Computed values

We ran hybrid DFT (HSE06) on Cu2TiIn3O6 [C2/m] (remark: doubtful: the result may have an error that comes from the set-up or the analysis) and found that its maximum site-projected spin moment is 0.777 μB.